| crystal | symmetry | case | method | remark | isotropic ²⁷Al HFCC [MHz] | ²⁷Al anisotropic hyperfine constant b (A∥ = a + 2b) [MHz] |
|---|---|---|---|---|---|---|
| wurtzite aluminum nitride | - | gallium replacing aluminum next to a missing nitrogen atom, charge -2, spin 1/2, about Cs symmetry, nucleus: Al with 4 N at 1.88 to 1.91 Å, 3.32 Å from the atom with the most spin, mean of 2 alike | PBEsol on HSE06 geometries | the isotropic part lacks core polarization | 18.1 | 1.12 |
| alpha-alumina | R-3c | carbon replacing oxygen next to fluorine replacing oxygen, charge +1, spin 1, about C1 symmetry, nucleus: Al with 5 O at 1.85 to 1.99 Å and 1 C at 1.97 Å, 1.97 Å from the atom with the most spin | HSE06 | the ground state is unsure; the isotropic part lacks core polarization | 12.1 | 4.26 |